Computed values

1. ZrTi₂Pd₃Zn₆ (space group Imm2): PET-MAD-S 1.6 (machine-learned potential) lowest optical-branch frequency at the BZ center (negative for an imaginary mode) 39.52 cm⁻¹
2. Ag2TiSe3 (space group Imm2): r²SCAN lowest optical-branch frequency at the BZ center (negative for an imaginary mode) 30.83 cm⁻¹